a near-interface Ge vacancy in SiO2/Si0.5Ge0.5(001) (Si0.5Ge0.5 pseudomorphic to Si) (4.9 Å from interface 2 on the Si0.5Ge0.5 side, at a site with 2 Ge and 2 Si nearest neighbours) was studied in HISS (remark: one site in one model; shallow levels aren't counted; a nearby site is lower; a lower state of another sort isn't counted; the defect moves or rebonds away from this site), where its q(E_F = E_VBM), Si0.5Ge0.5 equals 1 e and its favored charge state under n-type-limit conditions, E_F = E_C of Si0.5Ge0.5 equals -2 e.